Calculated properties

## Ge4SeS3 (P-1), tantalum interstitial defect, an ordered alloy
r2SCAN+rVV10 results
remark: this charge state isn't settled
Q_Bader(Ta), q = +5: 1.89 e
Q_Bader(Ta), q = +4: 1.74 e
Q_Bader(Ta), q = +3: 1.55 e
Q_Bader(Ta), q = +2: 1.48 e
Q_Bader(Ta), q = +1: 1.61 e
Q_Bader(Ta), q = 0: 1.59 e